Formula & Space group & Case & Theory & Remark & Result & experiment \\
\hline
H-capped silicon (100)-(2×1) surface, one H on each atom of the dimers & - & tetrakis(dimethylamido)hafnium adsorbed on a full inhibitor layer of butylphosphonic acid (bound by BuPO3H2 + H* → PC4H10O3* + H2; 5.1 per nm²), less one molecule per cell,, cell footprint 1.18 nm² & transition-state theory on HSE06-D3(BJ)//r2SCAN+rVV10 & not checked against measurements; with estimated vibrations & log10 of the rate constant of molecular desorption in s⁻¹ (150 °C) 12.1 & - \\
α-quartz SiO2 & P3221 & S_O, total magnetic moment 1 μB for q = +1 and 0 μB for q = 0 & r2SCAN & - & mass-weighted displacement ΔQ between the charge states (+1/0) 1.74 amu^½ Å; largest displacement of an atom between the charge states (+1/0) 0.11 Å & - \\
β-Si3N4 & P63/m & interstitial Ta, charge 0, spin 1/2, about S6 symmetry, nucleus: Ta with 6 N at 2.44 Å and 6 Si at 2.76 Å, part of the defect and with the most spin & HSE06 & - & net spin on the atom (in its Voronoi cell) 0.764 electrons; net s spin on the atom (in its PAW sphere) 0.455 electrons; net p spin on the atom (in its PAW sphere) -0.003 electrons; net d spin on the atom (in its PAW sphere) 0.493 electrons & - \\
gas-phase reaction MoCl5 + Si(OH)2(OSiH3)2 → Mo(OSi(OH)(OSiH3)2)Cl4 + HCl & - & second reactant: a molecular model of a geminal silanol; surface modeled: silica & ωB97X-D3(BJ) & - & activation entropy at 298 K and 1 bar (from separated reactants, doublet path) -213.6 J/(mol K); zero-point contribution to the activation enthalpy (from separated reactants, doublet path) -8.2 kJ/mol & - \\
amorphous InGaZnO4 & - & In atom (bonded to 5 O; 3.88 Å from the defect) at an O vacancy holding one H (charge +1; as H on metal; the missing O was bonded to 2 In and 1 Zn; nearest metals In at 2.0 Å, In at 2.2 Å, Zn at 2.6 Å, Ga at 3.4 Å and Ga at 3.6 Å) & r2SCAN & not checked against measurements; a learned potential made the glass; includes a lasting rearrangement of the glass; without the cell's charged background, about 0.2 eV higher per unit of positive charge; with the core hole its sign may differ & initial-state In 1s binding-energy shift (relative to its element's mean in the defect-free film) 0.04 eV; initial-state In 1s binding-energy shift (relative to the same atom without the defect) -0.04 eV & - \\
loss of one H atom from adsorbed CH3CH(CH3)OH to the Ru(0001) surface, leaving CH3CH(CH3)O* and H* & - & - & harmonic transition-state theory on r2SCAN+rVV10//rev-vdW-DF2 & the same calculation in rev-vdW-DF2 missed its lab check on barriers & log10 of the forward rate constant in s⁻¹ (200 °C) 7.1; log10 of the forward rate constant in s⁻¹ (300 °C) 8.1; log10 of the forward rate constant in s⁻¹ (400 °C) 8.8; log10 of the backward rate constant in s⁻¹ (300 °C, per site at unit coverages) 0.0; log10 of the reaction probability per collision from the gas (300 °C) 0.0 & - \\
amorphous ternary oxide containing indium and gallium in a mole ratio of 3 to 1 & - & Ga atom (bonded to 4 O; 3.79 Å from the defect) at an O vacancy holding one H (charge +1; as H on metal; the missing O was bonded to 3 In and 1 Ga; nearest metals In at 2.1 Å, In at 2.4 Å, In at 2.5 Å, Ga at 3.2 Å and Ga at 3.4 Å) & r2SCAN & such values missed their lab check; a learned potential made the glass; includes a lasting rearrangement of the glass & quadrupole coupling C_Q of ⁷¹Ga -9.5 MHz; field-gradient asymmetry η 0.30 & - \\
hydroxylated (-111) surface of monoclinic HfO2 with 2.3 terminal OH/nm² and 2.3 bridging OH/nm² & - & loss peak (mostly the O-H stretch of OH bonded to Hf) in the infrared difference spectrum (after less before, reacting groups only, field normal to the surface, 20 cm-1 line width) of the step OH* + aniline → NHPh* + H2O, cell covering 1.3 square nanometres & r2SCAN+rVV10 & such values missed their lab check in r2SCAN+rVV10; the product may have lower forms & harmonic wavenumber 3809 cm-1 & - \\
Mo(CH2CHCHCH2)2(CH2CHCHCH) adsorbed on the Mo(110) surface & - & - & rev-vdW-DF2 & this method missed its lab check & formation energy (against Mo(s), CH4(g) and H2(g)) 7.13 eV & - \\
Ge & - & Co_Ge, total magnetic moment 0 μB for q = +1 and 1 μB for q = 0 & HISS & may be a broken-symmetry spin state; one charge would lose its carrier to a band; this level is far from its measurements; this method missed its lab check & transition level above valence band (+1/0) -0.14 eV; transition level below conduction band (+1/0) 1.20 eV & Ge (Fd-3m): defect level above the valence band = 0.086 eV (single crystal, for Co, donor, +/0, substitutional, apparent activation energy, DLTS), defect level below the conduction band = 0.58 eV (for Co, 300 K, donor) \\
In substituting for Al near the a-Al2O3/a-InGaZnO4 interface & - & a-InGaZnO4 side, 0.2 Å from interface 1, site with 5 O nearest neighbors & HISS & one site in one model; the same calculation in HSE06 missed its lab check & transition level above valence band of amorphous InGaZnO4 (+2/0) 1.85 eV & - \\
orthorhombic Si2CN4 & Aea2 & F_i, at Δμ(F) = -3.57 eV vs. the element & r2SCAN with HSE06 band edges & a lower state may be missing; the guest may have taken a host atom's site; the host itself is unstable; the chemical potentials are unsure; not checked against measurements & formation energy with Fermi level at valence band top (charge 0) 2.63 eV & - \\